Simulation summary

PBEsol on HSE06 geometries run on HfO2/SiO2 on Si(110), O vacancy (charge +2; 0.6 Å into the amorphous SiO2 from the SiO2/HfO2 interface nearest the channel's upper face; nearest its centre are O at 1.7 Å, Hf at 2.3 Å and O at 2.5 Å) in a stack (remark: atoms' shifts narrowly missed their lab check; one small model of the interface; includes a wider rearrangement of the stack) finished: initial-state Si 2p binding-energy shift caused by the defect (one atom 2.8 Å from the defect's centre) = 0.99 eV, initial-state O 1s binding-energy shift caused by the defect (one atom 2.8 Å from the defect's centre) = 0.46 eV, initial-state Si 2p binding-energy shift caused by the defect (one atom 3.1 Å from the defect's centre) = 0.49 eV, initial-state O 1s binding-energy shift caused by the defect (one atom 3.2 Å from the defect's centre, the 3rd highest in value of 3 sorts there) = 0.25 eV, initial-state O 1s binding-energy shift caused by the defect (one atom 3.2 Å from the defect's centre, the 2nd highest in value of 3 sorts there) = 0.50 eV, initial-state O 1s binding-energy shift caused by the defect (one atom 3.2 Å from the defect's centre, the highest in value of 3 sorts there) = 0.74 eV
PBEsol on HSE06 geometries run on pseudomorphic Si0.5Ge0.5/Si(001), Ge vacancy (charge 0; 2.1 Å into the Si0.5Ge0.5 from the interface; nearest its centre are Si at 2.0 Å, Si at 2.0 Å and Ge at 2.1 Å) in a stack (remark: atoms' shifts narrowly missed their lab check; one small model of the interface) finished: initial-state Si 2p binding-energy shift caused by the defect (mean over 2 atoms 2.0 Å from the defect's centre) = 0.36 eV, initial-state Ge 2p binding-energy shift caused by the defect (mean over 2 atoms 2.1 Å from the defect's centre) = 0.06 eV, initial-state Si 2p binding-energy shift caused by the defect (one atom 3.5 Å from the defect's centre) = 0.32 eV, initial-state Ge 2p binding-energy shift caused by the defect (one atom 3.5 Å from the defect's centre) = 0.09 eV, initial-state Si 2p binding-energy shift caused by the defect (one atom 3.6 Å from the defect's centre) = 0.26 eV, initial-state Ge 2p binding-energy shift caused by the defect (one atom 3.6 Å from the defect's centre) = 0.10 eV
PBEsol on HSE06 geometries run on SiO2 layer on the (001) surface of silicon, interstitial H (charge +1; 7.0 Å into the Si from the interface; nearest its centre are H at 0.0 Å, Si at 1.6 Å and Si at 1.6 Å) in a stack (remark: atoms' shifts narrowly missed their lab check; one small model of the interface) finished: initial-state Si 2p binding-energy shift caused by the defect (mean over 2 atoms 4.1 Å from the defect's centre) = 0.32 eV
PBEsol on HSE06 geometries run on Si4O5N2 layer on the (001) surface of silicon, interstitial H (charge +1; 0.1 Å into the Si from the interface; nearest its centre are H at 0.0 Å, Si at 1.5 Å and O at 2.3 Å) in a stack (remark: atoms' shifts narrowly missed their lab check; one small model of the interface; includes a wider rearrangement of the stack; atoms move off their sites) finished: initial-state Si 2p binding-energy shift caused by the defect (one atom 1.5 Å from the defect's centre) = -0.59 eV, initial-state O 1s binding-energy shift caused by the defect (one atom 2.3 Å from the defect's centre) = 0.53 eV, initial-state N 1s binding-energy shift caused by the defect (one atom 2.5 Å from the defect's centre) = 0.05 eV, initial-state O 1s binding-energy shift caused by the defect (one atom 2.6 Å from the defect's centre) = 2.19 eV, initial-state Si 2p binding-energy shift caused by the defect (one atom 2.7 Å from the defect's centre) = 0.85 eV, initial-state O 1s binding-energy shift caused by the defect (one atom 2.7 Å from the defect's centre) = 0.64 eV
PBEsol on HSE06 geometries run on GaN capped with Si3N4 on its polar surfaces, N dangling bond (backed by two Si and one Ga) (charge 0; spin moment 1 μB; 1.1 Å into the amorphous Si3N4 from the interface at the Ga face (0001) of GaN; nearest its centre are N at 0.0 Å, Si at 1.8 Å and Si at 1.8 Å) in a stack (remark: atoms' shifts narrowly missed their lab check; one small model of the interface) finished: initial-state Si 2p binding-energy shift caused by the defect (one atom 3.2 Å from the defect's centre) = 0.09 eV
PBEsol on HSE06 geometries run on SiO2/Si0.75Ge0.25(001) strained to Si, interstitial H (charge -1; 8.7 Å into the Si0.75Ge0.25 from the interface; nearest its centre are H at 0.0 Å, Si at 1.7 Å and Si at 2.4 Å) in a stack (remark: atoms' shifts narrowly missed their lab check; one small model of the interface; the alloy is an ordered stand-in) finished: initial-state Si 2p binding-energy shift caused by the defect (one atom 1.7 Å from the defect's centre) = -0.48 eV, initial-state Si 2p binding-energy shift caused by the defect (one atom 2.4 Å from the defect's centre) = -0.35 eV, initial-state Si 2p binding-energy shift caused by the defect (one atom 2.5 Å from the defect's centre) = -0.29 eV, initial-state Ge 2p binding-energy shift caused by the defect (one atom 2.5 Å from the defect's centre) = -0.32 eV, initial-state Si 2p binding-energy shift caused by the defect (mean over 2 atoms 2.6 Å from the defect's centre) = -0.42 eV, initial-state Si 2p binding-energy shift caused by the defect (one atom 2.7 Å from the defect's centre) = -0.36 eV
PBEsol on HSE06 geometries run on SiO2 on (1-100)-oriented SiC (4H polytype), O vacancy (charge +2; 2.6 Å into the amorphous SiO2 from the interface; nearest its centre are Si at 2.0 Å, Si at 2.1 Å and O at 2.1 Å) in a stack (remark: atoms' shifts narrowly missed their lab check; one small model of the interface) finished: initial-state Si 2p binding-energy shift caused by the defect (one atom 2.0 Å from the defect's centre) = 2.11 eV, initial-state Si 2p binding-energy shift caused by the defect (one atom 2.1 Å from the defect's centre) = 2.74 eV, initial-state O 1s binding-energy shift caused by the defect (one atom 2.1 Å from the defect's centre) = 2.61 eV, initial-state O 1s binding-energy shift caused by the defect (one atom 2.2 Å from the defect's centre) = 2.26 eV, initial-state O 1s binding-energy shift caused by the defect (one atom 2.4 Å from the defect's centre) = 2.52 eV, initial-state O 1s binding-energy shift caused by the defect (one atom 2.7 Å from the defect's centre) = 1.92 eV
PBEsol on HSE06 geometries run on orthorhombic Hf0.5Zr0.5O2(100)/amorphous SiO2 stack, interstitial H (charge -1; 0.4 Å into the amorphous SiO2 from the interface; nearest its centre are H at 0.0 Å, Si at 1.6 Å and Zr at 2.1 Å) in a stack (remark: atoms' shifts narrowly missed their lab check; one small model of the interface; the alloy is an ordered stand-in) finished: initial-state Si 2p binding-energy shift caused by the defect (one atom 1.6 Å from the defect's centre) = -0.43 eV
PBEsol on HSE06 geometries run on Al0.25Ga0.75N capped with Si3N4 on its polar surfaces, N vacancy (charge 0; spin moment 1 μB; 3.7 Å into the amorphous Si3N4 from the interface at the N face (000-1) of Al0.25Ga0.75N; nearest its centre are Si at 1.1 Å, Si at 2.2 Å and Si at 2.3 Å) in a stack (remark: atoms' shifts narrowly missed their lab check; one small model of the interface; the carrier is trapped on other atoms nearby) finished: initial-state Si 2p binding-energy shift caused by the defect (one atom 1.1 Å from the defect's centre) = -1.01 eV, initial-state Si 2p binding-energy shift caused by the defect (one atom 2.2 Å from the defect's centre) = -1.18 eV, initial-state Si 2p binding-energy shift caused by the defect (one atom 2.3 Å from the defect's centre) = -1.29 eV, initial-state N 1s binding-energy shift caused by the defect (one atom 2.6 Å from the defect's centre) = 0.18 eV, initial-state N 1s binding-energy shift caused by the defect (one atom 2.7 Å from the defect's centre) = -0.05 eV, initial-state N 1s binding-energy shift caused by the defect (one atom 2.8 Å from the defect's centre) = 0.28 eV
PBEsol on HSE06 geometries run on SiO2 on relaxed Si0.25Ge0.75(001), Ge dangling bond (backed by two Si and one Ge) (charge 0; spin moment 1 μB; 0.9 Å into the Si0.25Ge0.75 from the interface; nearest its centre are Ge at 0.0 Å, Si at 2.4 Å and Si at 2.4 Å) in a stack (remark: atoms' shifts narrowly missed their lab check; one small model of the interface; the alloy is an ordered stand-in) finished: initial-state Si 2p binding-energy shift caused by the defect (mean over 2 atoms 4.2 Å from the defect's centre) = -0.01 eV